amorphous Zn2SiO4, reaction Zn-O + NH3 → Zn-NH2 + H-O of one molecule with one Zn-O bond, at one 1.98 Å bond picked as typical, with the attacked Zn bonded to 4 O, and the leaving O to 1 Si and 2 Zn at angles of 100° and 121° to the bond, before the molecule comes; r2SCAN+rVV10 (remark: a learned potential made the glass); Bader charge of the attacked Zn 1.33 e; Bader charge of the leaving O -1.49 e